{"compound": "Hf8C3N2", "space_group": "C2/m", "method": "r2SCAN", "stiffness matrix element C44 [GPa]": 70.7, "stiffness matrix element C55 [GPa]": 81.1, "stiffness matrix element C66 [GPa]": 139, "stiffness matrix element C15 [GPa]": 21.0, "stiffness matrix element C25 [GPa]": -11.5, "stiffness matrix element C35 [GPa]": 2.3}
{"compound": "C10H16N2O4", "space_group": "P21", "method": "r2SCAN+rVV10", "stiffness matrix element C46 [GPa]": -2.2}
{"compound": "CaPt2Zn3", "space_group": "P6/mmm", "method": "r2SCAN", "stiffness matrix element C11 [GPa]": 158, "stiffness matrix element C12 [GPa]": 86.8, "stiffness matrix element C13 [GPa]": 88.0, "stiffness matrix element C33 [GPa]": 187, "stiffness matrix element C44 [GPa]": 33.1}
{"compound": "BaZnMnSe3", "space_group": "Cmcm", "method": "r2SCAN+rVV10", "stiffness matrix element C44 [GPa]": 12.6, "stiffness matrix element C55 [GPa]": 27.3, "stiffness matrix element C66 [GPa]": 33.5}
{"compound": "Mg3PtBi", "space_group": "P21/m", "method": "r2SCAN", "stiffness matrix element C11 [GPa]": 71.1, "stiffness matrix element C12 [GPa]": 31.9, "stiffness matrix element C13 [GPa]": 39.7, "stiffness matrix element C22 [GPa]": 108, "stiffness matrix element C23 [GPa]": 31.5, "stiffness matrix element C33 [GPa]": 58.7}
{"compound": "BaSiSe3", "space_group": "C2/m", "method": "r2SCAN+rVV10", "stiffness matrix element C44 [GPa]": 15.7, "stiffness matrix element C55 [GPa]": 16.6, "stiffness matrix element C66 [GPa]": 14.3, "stiffness matrix element C15 [GPa]": 6.2, "stiffness matrix element C25 [GPa]": -2.4, "stiffness matrix element C35 [GPa]": 7.1}
{"compound": "Y3Mg3RhCuAg", "space_group": "P-6", "method": "r2SCAN", "stiffness matrix element C11 [GPa]": 87.4, "stiffness matrix element C12 [GPa]": 44.2, "stiffness matrix element C13 [GPa]": 60.7, "stiffness matrix element C33 [GPa]": 85.6, "stiffness matrix element C44 [GPa]": 29.0}
{"compound": "Ti3PdO", "space_group": "I4/mcm", "method": "r2SCAN", "stiffness matrix element C11 [GPa]": 283, "stiffness matrix element C12 [GPa]": 136, "stiffness matrix element C13 [GPa]": 130, "stiffness matrix element C33 [GPa]": 228, "stiffness matrix element C44 [GPa]": 39.1, "stiffness matrix element C66 [GPa]": 95.8}
{"compound": "Sc5Sn2Sb2", "space_group": "Cmce", "method": "r2SCAN", "stiffness matrix element C44 [GPa]": 33.5, "stiffness matrix element C55 [GPa]": 45.1, "stiffness matrix element C66 [GPa]": 26.1}
{"compound": "CH6MnN10", "space_group": "P21/c", "method": "r2SCAN+rVV10", "stiffness matrix element C11 [GPa]": 26.2, "stiffness matrix element C12 [GPa]": 15.6, "stiffness matrix element C13 [GPa]": 19.8, "stiffness matrix element C22 [GPa]": 22.7, "stiffness matrix element C23 [GPa]": 15.2, "stiffness matrix element C33 [GPa]": 33.7}
{"compound": "Au4In3Sn", "space_group": "I4/mmm", "method": "r2SCAN", "stiffness matrix element C11 [GPa]": 129, "stiffness matrix element C12 [GPa]": 46.9, "stiffness matrix element C13 [GPa]": 48.0, "stiffness matrix element C33 [GPa]": 140, "stiffness matrix element C44 [GPa]": 0.5, "stiffness matrix element C66 [GPa]": 1.7}
{"compound": "Co5Ir", "space_group": "C2/m", "method": "r2SCAN", "stiffness matrix element C11 [GPa]": 358, "stiffness matrix element C12 [GPa]": 174, "stiffness matrix element C13 [GPa]": 124, "stiffness matrix element C22 [GPa]": 276, "stiffness matrix element C23 [GPa]": 177, "stiffness matrix element C33 [GPa]": 363}
{"compound": "Sc2Mn2Ge2C", "space_group": "I4/mmm", "method": "r2SCAN", "stiffness matrix element C11 [GPa]": 208, "stiffness matrix element C12 [GPa]": 64.7, "stiffness matrix element C13 [GPa]": 28.6, "stiffness matrix element C33 [GPa]": 217, "stiffness matrix element C44 [GPa]": 46.9, "stiffness matrix element C66 [GPa]": 87.6}
{"compound": "Ca2InS4", "space_group": "P-1", "method": "r2SCAN", "stiffness matrix element C44 [GPa]": 21.6, "stiffness matrix element C55 [GPa]": 26.0, "stiffness matrix element C66 [GPa]": 26.0, "stiffness matrix element C14 [GPa]": 0.5, "stiffness matrix element C15 [GPa]": -0.5, "stiffness matrix element C16 [GPa]": 0.4}
{"compound": "ErMoO4Br", "space_group": "P-1", "method": "r2SCAN", "stiffness matrix element C11 [GPa]": 97.8, "stiffness matrix element C12 [GPa]": 21.6, "stiffness matrix element C13 [GPa]": 37.9, "stiffness matrix element C22 [GPa]": 136, "stiffness matrix element C23 [GPa]": 24.2, "stiffness matrix element C33 [GPa]": 120}
{"compound": "CaInSn", "space_group": "P63/mmc", "method": "r2SCAN", "stiffness matrix element C11 [GPa]": 86.4, "stiffness matrix element C12 [GPa]": 40.0, "stiffness matrix element C13 [GPa]": 23.2, "stiffness matrix element C33 [GPa]": 49.4, "stiffness matrix element C44 [GPa]": 28.3}